DFT results

Co4Pt2Al3Ga3 (No. 47), superlattice period 1 + 1 | DFT (PBEsol) | E_form: -0.6 eV per atom
ordered Ba0.5Sr0.5Ni3 (No. 166), superlattice period 1 + 1 | MS-PBEl (remark: doubtful: it includes the strain energy of another functional's geometry) | E_form: 0.0 eV per atom
Pt2B (No. 123) | DFT (LDA) (remark: doubtful: it includes the strain energy of another functional's geometry) | E_form: -0.1 eV per atom
Ti3Te2Se (No. 155) | DFT (r2SCAN) | E_form: -0.9 eV per atom
TiRh4ZnCdAl (P4mm), 2 + 2 superlattice | DFT (r2SCAN) | E_form: -0.7 eV per atom
TaNbCr3Co (No. 10), superlattice period 1 + 1 | MACE-MPA-0 (machine-learned potential) | E_form: -0.1 eV per atom
wolframite-type MgWO4 (No. 13) | hybrid DFT (HSE06) | E_form: -2.5 eV per atom; vs experimental value: formation enthalpy -345.2 kcal/mol, or -2.495 eV/atom (298 K)
Sc8FeRuCo2 (P422), 1 + 1 superlattice | hybrid DFT (HSE06) | E_form: -0.1 eV per atom
PdAu4 (No. 71) | r2SCAN+rVV10 (remark: doubtful: it includes the strain energy of another functional's geometry) | E_form: -0.1 eV per atom
Sc4Au2TlCd (No. 123), superlattice period 2 + 2 | r2SCAN+SOC | E_form: -0.6 eV per atom
InAlSe3 (No. 160) | r2SCAN+D3(BJ) | E_form: -0.8 eV per atom
Al2SnBi2 (No. 139) | vdW-DF-cx | E_form: 0.2 eV per atom